First-principles data

- SrIr2Zn in R-3m, #166: DFT (r2SCAN) volume-specific absorption cross-section σ_abs/V of a small sphere in H₂O (400–700 nm) 19 μm²/μm³, volume-specific absorption cross-section σ_abs/V of a small sphere in H₂O (700–1350 nm) 4.5 μm²/μm³
- Sc3Rh2 in P4/mmm, #123: DFT (r2SCAN) volume-specific absorption cross-section σ_abs/V of a small sphere in H₂O (400–700 nm) 22 μm²/μm³, volume-specific absorption cross-section σ_abs/V of a small sphere in H₂O (700–1350 nm) 6.5 μm²/μm³
- Pt7InSb2 in I4/mmm, #139: DFT (r2SCAN) volume-specific absorption cross-section σ_abs/V of a small sphere in H₂O (400–700 nm) 16 μm²/μm³, volume-specific absorption cross-section σ_abs/V of a small sphere in H₂O (700–1350 nm) 3.8 μm²/μm³
- vanadium (V) in P6_3/mmc, #194: DFT (r2SCAN) volume-specific absorption cross-section σ_abs/V of a small sphere in H₂O (400–700 nm) 9.2 μm²/μm³, volume-specific absorption cross-section σ_abs/V of a small sphere in H₂O (700–1350 nm) 2.4 μm²/μm³
- Ge2TeSe in Pm: r2SCAN+rVV10 volume-specific absorption cross-section σ_abs/V of a small sphere in H₂O (400–700 nm) 10 μm²/μm³, volume-specific absorption cross-section σ_abs/V of a small sphere in H₂O (700–1350 nm) 1.7 μm²/μm³
- CaZn3Al2 in Cmcm: DFT (r2SCAN) volume-specific absorption cross-section σ_abs/V of a small sphere in H₂O (400–700 nm) 8.1 μm²/μm³, volume-specific absorption cross-section σ_abs/V of a small sphere in H₂O (700–1350 nm) 2.8 μm²/μm³
- LaMg4Co in Pmma, #51: DFT (r2SCAN) volume-specific absorption cross-section σ_abs/V of a small sphere in H₂O (400–700 nm) 18 μm²/μm³, volume-specific absorption cross-section σ_abs/V of a small sphere in H₂O (700–1350 nm) 5.4 μm²/μm³
- YNi in Cmcm, #63: DFT (r2SCAN) volume-specific absorption cross-section σ_abs/V of a small sphere in H₂O (400–700 nm) 18 μm²/μm³, volume-specific absorption cross-section σ_abs/V of a small sphere in H₂O (700–1350 nm) 4.7 μm²/μm³
- AgF in Pm-3m: DFT (r2SCAN) volume-specific absorption cross-section σ_abs/V of a small sphere in H₂O (400–700 nm) 5.9 μm²/μm³, volume-specific absorption cross-section σ_abs/V of a small sphere in H₂O (700–1350 nm) 1.7 μm²/μm³
- La5HgTe4 in I4/m, #87: r2SCAN+rVV10 volume-specific absorption cross-section σ_abs/V of a small sphere in H₂O (400–700 nm) 21 μm²/μm³, volume-specific absorption cross-section σ_abs/V of a small sphere in H₂O (700–1350 nm) 12 μm²/μm³
- La2Pd3Sb in P63/mmc: DFT (r2SCAN) volume-specific absorption cross-section σ_abs/V of a small sphere in H₂O (400–700 nm) 14 μm²/μm³, volume-specific absorption cross-section σ_abs/V of a small sphere in H₂O (700–1350 nm) 2.6 μm²/μm³
- MnCo3 in Fm-3m, #225: DFT (r2SCAN) volume-specific absorption cross-section σ_abs/V of a small sphere in H₂O (400–700 nm) 17 μm²/μm³, volume-specific absorption cross-section σ_abs/V of a small sphere in H₂O (700–1350 nm) 4.1 μm²/μm³
- Nb3S in I-42m, #121: DFT (r2SCAN) volume-specific absorption cross-section σ_abs/V of a small sphere in H₂O (400–700 nm) 9.5 μm²/μm³, volume-specific absorption cross-section σ_abs/V of a small sphere in H₂O (700–1350 nm) 3.0 μm²/μm³
- Mn3Co4Sb in I4/mmm: DFT (r2SCAN) volume-specific absorption cross-section σ_abs/V of a small sphere in H₂O (400–700 nm) 7.8 μm²/μm³, volume-specific absorption cross-section σ_abs/V of a small sphere in H₂O (700–1350 nm) 7.4 μm²/μm³
- BaPtZn in P6_3/mmc, #194: DFT (r2SCAN) volume-specific absorption cross-section σ_abs/V of a small sphere in H₂O (400–700 nm) 20 μm²/μm³, volume-specific absorption cross-section σ_abs/V of a small sphere in H₂O (700–1350 nm) 8.0 μm²/μm³
- Sr2Ir3AuGe4 in P-4m2, #115: DFT (r2SCAN) volume-specific absorption cross-section σ_abs/V of a small sphere in H₂O (400–700 nm) 27 μm²/μm³, volume-specific absorption cross-section σ_abs/V of a small sphere in H₂O (700–1350 nm) 4.6 μm²/μm³